Simulation summary

Within transition-state theory on rev-vdW-DF2//r2SCAN+rVV10, the reaction N-H* + Hf(NMe2)4 → N-Hf(NMe2)3* + HNMe2 (Hf(NMe2)4 = tetrakis(dimethylamido)hafnium) at a full inhibitor layer of phenol (bound by phenol → C6H5O* + H*; 1.7 per nm²), less one molecule per cell, on a-Si$_3$N$_4$ with 4.3 NH$_2$/nm² and 4.3 NH/nm² (1.16 nm² cell, gas at 10 Pa) (remark: not checked against measurements; its edge-sharing tetrahedra may be unusually reactive; one patch of a glass that a learned potential made; the slab has a lower form; with estimated vibrations) is found to have a Arrhenius activation energy of the reaction from the adsorbed state (250 °C) of 0.42 eV, a log10 of the rate constant of the reaction from the adsorbed state in s⁻¹ (250 °C) of 9.0, a log10 of the reverse rate constant in s⁻¹ (250 °C) of 9.7 and a log10 of the reaction probability per collision (250 °C) of -5.0.

Within r2SCAN+rVV10, MoO2Cl2 adsorbed on a full inhibitor layer of (dimethylamino)trimethylsilane (bound by SiMe3(NMe2) + F* → C2H6N* + SiC3H9F; 2.5 per nm²), less one molecule per cell, on a-HfO$_2$ surface covered with fluorine at 6.7 atoms/nm² (1.19 nm² cell) (remark: not checked against measurements; one patch of a glass that a learned potential made; the slab has a lower form) is found to have a molecular adsorption energy (negative if bound) of -1.43 eV.

The reaction Ru(acac)3 → Ru(acac)2* + acac* (Ru(acac)3 = tris(acetylacetonato)ruthenium) at a full inhibitor layer of butanethiol (bound by BuSH → C4H9S* + ½ H2; 5.7 per nm²) on clean Ru(0001) surface (1.57 nm² cell, gas at 10 Pa) was studied in transition-state theory on r2SCAN+rVV10 (remark: not checked against measurements; a surface atom is drawn up, over an unknown barrier; from a constrained structure, not a true saddle; with estimated vibrations), where its log10 of the prefactor of the reaction from the adsorbed state in s⁻¹ (250 °C) equals 8.6 and its log10 of the rate constant of the reaction from the adsorbed state in s⁻¹ (250 °C) equals -57.6.

Within transition-state theory on optB88-vdW//r2SCAN+rVV10, the reaction [C5H15N2Si]* + Hf(NMe2)4 → NMe2* + [C5H15N2Si]Hf(NMe2)3* (Hf(NMe2)4 = tetrakis(dimethylamido)hafnium) at a full inhibitor layer of tris(dimethylamino)(methyl)silane (bound by SiMe(NMe2)3 → SiC5H15N2* + C2H6N*; 1.3 per nm²) on clean W(110) surface (1.48 nm² cell, gas at 10 Pa) (remark: not checked against measurements; from a constrained structure, not a true saddle; with estimated vibrations) is found to have a log10 of the rate constant of the reaction from the adsorbed state in s⁻¹ (250 °C) of -27.9.

Within optB88-vdW//r2SCAN+rVV10, the reaction O-H* + MoO2(acac)2 → O-MoO2(acac)* + Hacac (MoO2(acac)2 = bis(acetylacetonato)dioxomolybdenum) at a full inhibitor layer of aniline (bound by aniline + OH* → C6H6N* + H2O; 4.5 per nm²) on amorphous Al2O3 with 7.2 OH per nm² (1.11 nm² cell) (remark: not checked against measurements; a surface atom is drawn up, over an unknown barrier; from a constrained structure, not a true saddle; one patch of a glass that a learned potential made; the slab has a lower form) is found to have a transition-state energy (relative to the separated reactants) of 4.27 eV.

The reaction [C4H9S]* + LaCp3 → C5H5* + [C4H9S]La(C5H5)2 (LaCp3 = tris(cyclopentadienyl)lanthanum) at a full inhibitor layer of butanethiol (bound by BuSH → C4H9S* + ½ H2; 5.6 per nm²), less one molecule per cell, on pristine (100) surface of TiN (1.78 nm² cell) was studied in r2SCAN+rVV10 (remark: not checked against measurements; in the adsorbed product the ligand only bridges to the surface; other bonds change too; the reference layer relaxed to a lower form), where its reaction energy (from the separated reactants to the adsorbed products) equals 0.74 eV.

Within HSE06-D3(BJ)//r2SCAN+rVV10, the reaction O-H* + NiCp2 → O-Ni(C5H5)* + CpH (NiCp2 = bis(cyclopentadienyl)nickel) on amorphous SiO2 with 4.1 OH per nm² (1.45 nm² cell) (remark: not checked against measurements; one patch of a glass that a learned potential made; the reference surface relaxed to a lower form; the slab has a lower form) is found to have a reaction energy (from the separated reactants to the adsorbed products) of -0.43 eV, a reaction energy (from the separated reactants to the separated products) of 0.28 eV, a reaction energy (from the separated reactants to the separated products, with the surface annealed) of 0.05 eV and a desorption energy of the gaseous product of 0.71 eV.

The reaction [C8H17O3P]H* + Hf(NMe2)4 → [C8H17O3P]Hf(NMe2)3* + HNMe2 (Hf(NMe2)4 = tetrakis(dimethylamido)hafnium) at a full inhibitor layer of octylphosphonic acid (bound by OctPO3H2 → PC8H18O3* + ½ H2; 5.4 per nm²), less one molecule per cell, on bare Cu(111) (1.48 nm² cell, gas at 10 Pa) was studied in transition-state theory on rev-vdW-DF2//r2SCAN+rVV10 (remark: not checked against measurements; from a constrained structure, not a true saddle; the reference layer relaxed to a lower form; with estimated vibrations), where its Arrhenius activation energy of the reaction from the adsorbed state (250 °C) equals 4.64 eV, its log10 of the rate constant of the reaction from the adsorbed state in s⁻¹ (250 °C) equals -34.8 and its log10 of the reaction probability per collision (250 °C) equals -50.8.

The reaction C3H9Si* + H2 → C3H10Si + H* at a full inhibitor layer of (dimethylamino)trimethylsilane (bound by SiMe3(NMe2) + H* → SiC3H9* + C2H7N; 2.8 per nm²) on OH-covered wurtzite CoO(0001) (5.7 bridging OH/nm²) as a model for the native oxide on Co (1.40 nm² cell, gas at 10 Pa) was studied in transition-state theory on HSE06-D3(BJ)//r2SCAN+rVV10 (remark: r2SCAN+rVV10 missed its lab check on layers' densities and losses; with estimated vibrations), where its log10 of the net rate per site in s⁻¹, ignoring competing reactions (150 °C) equals -15.3, its log10 of the net rate per site in s⁻¹, ignoring competing reactions (250 °C) equals -11.8, its log10 of the net rate per site in s⁻¹, ignoring competing reactions (350 °C) equals -9.4 and its log10 of the net rate per site in s⁻¹, ignoring competing reactions (450 °C) equals -7.7.

Within transition-state theory on optB88-vdW//r2SCAN+rVV10, the reaction [C2H3O2]* + Hf(NMe2)4 → NMe2* + [C2H3O2]Hf(NMe2)3* (Hf(NMe2)4 = tetrakis(dimethylamido)hafnium) at a full inhibitor layer of acetic acid (bound by AcOH → C2H3O2* + ½ H2; 7.2 per nm²), less one molecule per cell, on clean Pt(111) surface (1.67 nm² cell, gas at 10 Pa) (remark: not checked against measurements; from a constrained structure, not a true saddle; the final products' energy is unknown; with estimated vibrations) is found to have a log10 of the net rate per site in s⁻¹, ignoring competing reactions (150 °C) of -32.7, a log10 of the net rate per site in s⁻¹, ignoring competing reactions (250 °C) of -27.4 and a log10 of the net rate per site in s⁻¹, ignoring competing reactions (350 °C) of -24.0.

The reaction C8H20NSi* + H2 → SiMe2(nBu)(NMe2) + H* at a full inhibitor layer of butyl(dimethylamino)dimethylsilane (bound by SiMe2(nBu)(NMe2) → SiC8H20N* + ½ H2; 2.0 per nm²) on clean Mo(110) surface (1.54 nm² cell, gas at 10 Pa) was studied in transition-state theory on optB88-vdW//r2SCAN+rVV10 (remark: r2SCAN+rVV10 missed its lab check on layers' densities and losses), where its Arrhenius activation energy of desorption of the gaseous product (250 °C) equals 1.20 eV and its log10 of the rate constant of desorption of the gaseous product in s⁻¹ (250 °C) equals 8.1.

Within r2SCAN+rVV10, the reaction Si-H* + MoOCl4 → Si-(MoOCl4·H)* on Si(100)(2×1) saturated with one NH$_2$/H pair per dimer (all NH$_2$ on one side of the row) (1.18 nm² cell) (remark: not checked against measurements) is found to have a reaction energy (from the separated reactants to the adsorbed products) of -0.87 eV.

Within r2SCAN+rVV10, the reaction Ru(tmm)(CO)3 → C7H5O3Ru* + H* (by C-H scission; Ru(tmm)(CO)3 = tricarbonyl(trimethylenemethane)ruthenium) on pristine (100) surface of TiC (1.21 nm² cell) is found to have a Bader charge of the reacting Ti atom at the transition state of 1.79 e, a Bader charge of the reacting C atom at the transition state of -0.49 e and a Bader charge of the reacting H atom at the transition state of 0.15 e.

The reaction O-H* + Ru(EtCp)2 → O-Ru(EtCp)* + EtCpH (Ru(EtCp)2 = bis(ethylcyclopentadienyl)ruthenium) at a full inhibitor layer of bis(dimethylamino)dimethylsilane (bound by SiMe2(NMe2)2 + H* → SiC4H12N* + C2H7N; 1.9 per nm²) on disordered RuO$_2$ adlayer on Ru(0001) with surface OH coverage of 3.8 per nm² (model of native RuOx on Ru) (1.57 nm² cell, gas at 10 Pa) was studied in transition-state theory on optB88-vdW//r2SCAN+rVV10 (remark: not checked against measurements; a spectator ligand has slipped on or left its metal; its electronic state is in doubt; one patch of a glass that a learned potential made; with estimated vibrations), where its log10 of the net rate per site in s⁻¹, ignoring competing reactions (150 °C) equals -21.2, its log10 of the net rate per site in s⁻¹, ignoring competing reactions (250 °C) equals -17.4 and its log10 of the net rate per site in s⁻¹, ignoring competing reactions (350 °C) equals -14.8.

An inhibitor layer of 3-hexyne (bound by hexyne → C6H9* + ½ H2) on bare cubic TaN(100), distorted (1.54 nm² cell) was studied in r2SCAN+rVV10 (remark: this method missed its lab check on layers' densities and losses; its electronic state is in doubt), where its saturation coverage (until sites run out or further molecules gain over 1.5 eV less than the first) equals 3.2 molecules per nm².